hexagonal niobium disulphide (NbS2) (space group P-6m2, No. 187), +4.5% shear deformation between [11-20] and [1-100] by mBEEF -> density of states within about 0.4 eV of the Fermi level 0.678 states/eV per atom
monoclinic Pd8Sn3 (space group C2/m, No. 12) by WC (remark: doubtful: the average over energy may be far from the value at the Fermi level itself, and can even change the other way) -> density of states within about 0.4 eV of the Fermi level 0.432 states/eV per atom